DFT results

Within r2SCAN, the rhenium cobalt boride ReCoB (Pnma, no. 62) is found to have an energy of formation of -0.22 eV/atom.
Within r2SCAN+rVV10, Ca3AsN (Pnma) is found to have a shear modulus of 50 GPa and a Young's modulus of 121 GPa.